Relaxed structures from a DFT study of these cases:
- the reaction Ti* + F* + HI(g) → TiI* + HF(g) at a top Ti atom (originally bonded to 4 O and 2 F) on fluorinated anatase TiO2(101), with 10.3 F per nm²
- the reaction TiI* + 3 F* → Ti vacancy + TiF3I(g) at a top Ti atom (originally bonded to 4 O and 2 F) on fluorinated anatase TiO2(101), with 10.3 F per nm²
- the reaction Ti* + 4 F* → Ti vacancy + TiF4(g) at a top Ti atom (originally bonded to 4 O and 2 F) on fluorinated anatase TiO2(101), with 10.3 F per nm²
- the reaction Ti* + 4 F* + HI(g) → Ti vacancy + TiF3I(g) + HF(g) at a top Ti atom (originally bonded to 4 O and 2 F) on fluorinated anatase TiO2(101), with 10.3 F per nm²
- the reaction Ti* + F* + SiI4(g) → TiI* + SiFI3(g) at a top Ti atom (originally bonded to 4 O and 2 F) on fluorinated anatase TiO2(101), with 10.3 F per nm²
- the reaction Ti* + 4 F* + SiI4(g) → Ti vacancy + TiF3I(g) + SiFI3(g) at a top Ti atom (originally bonded to 4 O and 2 F) on fluorinated anatase TiO2(101), with 10.3 F per nm²
- a top Ti atom (originally bonded to 4 O and 2 F) carrying 1 I (the surface has 1 F fewer) on fluorinated anatase TiO2(101), with 10.3 F per nm²

They can include metastable forms and reference structures, such as a clean host or a free molecule. Learned potentials proposed many of the starting structures, and made any amorphous part.

A slab (23 F, 1 I, 84 O and 48 Ti atoms), relaxed in r2SCAN+rVV10 with the first 42 atoms held:
156
Lattice="11.3252 0 0 0 10.2475 0 0 0 35" pbc="T T F"
F 3.767 3.546 6.002
F 7.538 3.544 6.002
F 11.314 3.545 6
F 1.879 8.669 6.002
F 5.65 8.667 6.001
F 9.429 8.669 6.001
F 3.764 1.224 7.089
F 7.542 1.224 7.09
F 11.317 1.224 7.089
F 1.877 6.347 7.089
F 5.652 6.347 7.089
F 9.429 6.348 7.089
Ti 3.766 3.128 7.697
Ti 7.542 3.128 7.697
Ti 11.317 3.127 7.695
Ti 1.878 8.25 7.697
Ti 5.652 8.25 7.696
Ti 9.428 8.251 7.696
O 1.878 3.411 7.979
O 5.653 3.412 7.981
O 9.428 3.411 7.98
O 3.765 8.535 7.982
O 7.541 8.535 7.98
O 11.316 8.536 7.98
O 3.765 4.921 8.495
O 7.541 4.921 8.493
O 11.316 4.92 8.493
O 1.878 10.044 8.495
O 5.653 10.044 8.493
O 9.428 10.045 8.494
Ti 3.766 0.142 8.724
Ti 7.541 0.141 8.724
Ti 11.317 0.142 8.724
Ti 1.879 5.265 8.725
Ti 5.654 5.265 8.725
Ti 9.43 5.266 8.725
O 3.767 1.957 9.402
O 7.542 1.957 9.403
O 11.316 1.958 9.403
O 1.879 7.081 9.402
O 5.655 7.081 9.403
O 9.43 7.081 9.403
O 1.878 4.925 10.568
O 5.654 4.926 10.568
O 9.429 4.926 10.567
O 3.766 10.05 10.567
O 7.54 10.049 10.567
O 11.316 10.05 10.568
Ti 3.766 1.679 11.264
Ti 7.541 1.677 11.264
Ti 11.316 1.679 11.264
Ti 1.878 6.802 11.265
Ti 5.654 6.802 11.265
Ti 9.428 6.802 11.265
O 1.879 2.027 11.464
O 5.654 2.027 11.464
O 9.429 2.027 11.464
O 3.766 7.151 11.464
O 7.541 7.15 11.464
O 11.316 7.151 11.465
O 3.766 3.504 12.031
O 7.541 3.504 12.031
O 11.316 3.504 12.031
O 1.878 8.628 12.031
O 5.653 8.628 12.031
O 9.429 8.628 12.031
Ti 1.879 3.855 12.223
Ti 5.654 3.856 12.222
Ti 9.428 3.855 12.222
Ti 3.766 8.98 12.222
Ti 7.541 8.979 12.224
Ti 11.316 8.98 12.222
O 3.766 0.591 12.905
O 7.541 0.591 12.905
O 11.316 0.591 12.906
O 1.879 5.715 12.905
O 5.653 5.715 12.905
O 9.429 5.715 12.905
O 1.878 3.56 14.097
O 5.653 3.56 14.096
O 9.429 3.56 14.096
O 3.766 8.684 14.096
O 7.541 8.683 14.096
O 11.316 8.684 14.096
Ti 3.765 0.294 14.774
Ti 7.54 0.292 14.774
Ti 11.316 0.294 14.774
Ti 1.878 5.417 14.774
Ti 5.653 5.418 14.774
Ti 9.428 5.418 14.774
O 1.878 0.649 14.971
O 5.653 0.648 14.97
O 9.428 0.648 14.97
O 3.766 5.772 14.97
O 7.541 5.771 14.971
O 11.316 5.772 14.97
O 3.766 2.122 15.546
O 7.541 2.121 15.543
O 11.316 2.122 15.546
O 1.878 7.246 15.544
O 5.653 7.245 15.546
O 9.429 7.245 15.546
Ti 5.654 2.466 15.749
Ti 9.428 2.465 15.749
Ti 3.766 7.589 15.749
Ti 11.316 7.59 15.749
Ti 1.879 2.466 15.751
Ti 7.541 7.587 15.755
O 1.878 4.356 16.43
O 5.654 4.354 16.427
O 9.428 4.354 16.427
O 3.765 9.478 16.429
O 7.541 9.478 16.428
O 11.316 9.478 16.429
O 1.878 2.203 17.614
O 5.657 2.201 17.612
O 9.425 2.201 17.612
O 3.763 7.325 17.613
O 7.541 7.324 17.615
O 11.318 7.325 17.613
Ti 1.878 4.049 18.263
Ti 5.654 4.047 18.261
Ti 9.428 4.047 18.26
Ti 3.765 9.17 18.261
Ti 7.541 9.169 18.26
Ti 11.316 9.17 18.26
O 3.766 4.388 18.5
O 7.541 4.385 18.508
O 11.315 4.388 18.501
O 1.878 9.509 18.505
O 5.652 9.509 18.503
O 9.429 9.509 18.503
O 3.766 0.76 19.036
O 7.541 0.761 19.036
O 11.316 0.76 19.036
O 5.654 5.885 19.037
O 9.427 5.886 19.037
O 1.878 5.88 19.051
Ti 1.877 1.048 19.326
Ti 5.652 1.047 19.324
Ti 9.427 1.047 19.324
Ti 3.768 6.172 19.326
Ti 7.54 6.164 19.344
Ti 11.312 6.172 19.326
F 1.878 2.954 19.909
F 5.642 2.953 19.907
F 9.44 2.952 19.907
F 3.766 8.077 19.909
F 7.54 8.082 19.906
F 11.316 8.077 19.909
F 1.878 0.631 21.022
F 5.657 0.631 21.021
F 9.425 0.63 21.021
F 3.792 5.75 21.023
F 11.29 5.751 21.023
I 7.54 5.504 21.832

A slab (23 F, 1 I, 84 O and 48 Ti atoms), relaxed in r2SCAN+rVV10 with the first 42 atoms held:
156
Lattice="11.3252 0 0 0 10.2475 0 0 0 35" pbc="T T F"
F 3.767 3.546 6.002
F 7.538 3.544 6.002
F 11.314 3.545 6
F 1.879 8.669 6.002
F 5.65 8.667 6.001
F 9.429 8.669 6.001
F 3.764 1.224 7.089
F 7.542 1.224 7.09
F 11.317 1.224 7.089
F 1.877 6.347 7.089
F 5.652 6.347 7.089
F 9.429 6.348 7.089
Ti 3.766 3.128 7.697
Ti 7.542 3.128 7.697
Ti 11.317 3.127 7.695
Ti 1.878 8.25 7.697
Ti 5.652 8.25 7.696
Ti 9.428 8.251 7.696
O 1.878 3.411 7.979
O 5.653 3.412 7.981
O 9.428 3.411 7.98
O 3.765 8.535 7.982
O 7.541 8.535 7.98
O 11.316 8.536 7.98
O 3.765 4.921 8.495
O 7.541 4.921 8.493
O 11.316 4.92 8.493
O 1.878 10.044 8.495
O 5.653 10.044 8.493
O 9.428 10.045 8.494
Ti 3.766 0.142 8.724
Ti 7.541 0.141 8.724
Ti 11.317 0.142 8.724
Ti 1.879 5.265 8.725
Ti 5.654 5.265 8.725
Ti 9.43 5.266 8.725
O 3.767 1.957 9.402
O 7.542 1.957 9.403
O 11.316 1.958 9.403
O 1.879 7.081 9.402
O 5.655 7.081 9.403
O 9.43 7.081 9.403
O 1.878 4.927 10.567
O 5.652 4.929 10.567
O 9.431 4.929 10.567
O 3.767 10.048 10.568
O 7.541 10.047 10.57
O 11.315 10.048 10.569
Ti 3.766 1.678 11.264
Ti 7.541 1.668 11.26
Ti 11.317 1.678 11.264
Ti 1.879 6.807 11.265
Ti 5.655 6.808 11.263
Ti 9.427 6.808 11.263
O 1.879 2.028 11.464
O 5.655 2.023 11.468
O 9.428 2.023 11.468
O 3.767 7.156 11.462
O 7.542 7.157 11.46
O 11.316 7.156 11.463
O 3.768 3.505 12.028
O 7.541 3.504 12.016
O 11.315 3.505 12.028
O 1.879 8.629 12.041
O 5.655 8.63 12.041
O 9.428 8.629 12.041
Ti 1.879 3.857 12.218
Ti 5.658 3.855 12.214
Ti 9.425 3.855 12.214
Ti 3.767 8.982 12.226
Ti 7.542 8.974 12.248
Ti 11.316 8.98 12.226
O 3.761 0.59 12.906
O 7.542 0.582 12.913
O 11.322 0.59 12.907
O 1.88 5.721 12.899
O 5.667 5.723 12.903
O 9.416 5.723 12.903
O 1.879 3.573 14.091
O 5.668 3.57 14.085
O 9.415 3.57 14.085
O 3.775 8.683 14.103
O 7.541 8.669 14.125
O 11.307 8.683 14.104
Ti 3.764 0.292 14.776
Ti 7.541 0.288 14.778
Ti 11.319 0.292 14.776
Ti 1.878 5.436 14.768
Ti 5.659 5.437 14.768
Ti 9.422 5.437 14.768
O 3.769 5.804 14.947
O 11.314 5.804 14.947
O 1.879 0.646 14.975
O 5.654 0.646 14.968
O 9.429 0.646 14.968
O 7.541 5.786 15.007
O 3.763 2.128 15.519
O 7.541 2.122 15.544
O 11.32 2.128 15.519
O 5.665 7.246 15.601
O 9.418 7.246 15.601
O 1.878 7.253 15.568
Ti 1.879 2.474 15.737
Ti 5.651 2.47 15.725
Ti 9.433 2.469 15.725
Ti 3.768 7.599 15.765
Ti 7.542 7.601 15.835
Ti 11.316 7.599 15.764
O 1.879 4.369 16.413
O 5.609 4.358 16.397
O 9.474 4.358 16.396
O 3.763 9.485 16.436
O 7.542 9.486 16.443
O 11.32 9.485 16.436
O 1.879 2.217 17.601
O 5.628 2.209 17.59
O 9.455 2.209 17.589
O 3.768 7.336 17.628
O 11.315 7.336 17.628
O 7.542 7.384 17.755
Ti 1.879 4.057 18.246
Ti 5.648 4.06 18.224
Ti 9.436 4.059 18.223
Ti 3.767 9.187 18.276
Ti 7.542 9.218 18.29
Ti 11.317 9.187 18.275
O 7.542 4.352 18.373
O 0.003 4.405 18.486
O 3.754 4.405 18.486
O 1.879 9.517 18.521
O 5.651 9.55 18.505
O 9.432 9.55 18.505
O 0 0.784 19.031
O 3.759 0.784 19.031
O 7.542 0.829 19.025
O 5.659 5.856 19.042
O 9.424 5.856 19.042
O 1.879 5.897 19.056
Ti 1.878 1.068 19.331
Ti 5.646 1.096 19.305
Ti 9.435 1.096 19.305
Ti 3.765 6.175 19.326
Ti 11.316 6.176 19.326
Ti 7.541 6.041 19.418
F 1.878 2.97 19.902
F 5.65 2.995 19.883
F 9.433 2.994 19.883
F 3.79 8.092 19.915
F 11.293 8.092 19.915
F 7.541 5.145 20.929
F 1.879 0.649 21.026
F 5.631 0.703 21.013
F 9.453 0.703 21.013
F 3.782 5.77 21.025
F 11.302 5.77 21.025
I 7.541 8.254 20.98

A molecule (3 F, 1 I and 1 Ti atoms), relaxed in r2SCAN+rVV10:
5
pbc="F F F"
Ti 0.037 -0.086 0.13
F 0.948 -1.497 -0.346
F -1.428 -0.588 0.934
F 0.995 0.88 1.222
I -0.552 1.291 -1.941
